Computed values

Task: estimate the PBEsol ΔSCF on r²SCAN+rVV10 geometries result for a surface Mo atom (bonded to 10 Mo, and to 3 C of the adsorbate; level with the adsorbate-free surface's top heavy atom) beside intact adsorbed RuCp2 on bare Mo(110) (coverage 0.89 per nm²) (remark: its lab check passed, but had no case like this; partly dissociated, with a bond stretched by over 18%).
Answer: Mo 3d5/2 binding energy (referenced to the Fermi level, calibrated to one measured line) 227.69 eV and EB(Mo 3d5/2) − EB(substrate Mo 3d5/2) -0.20 eV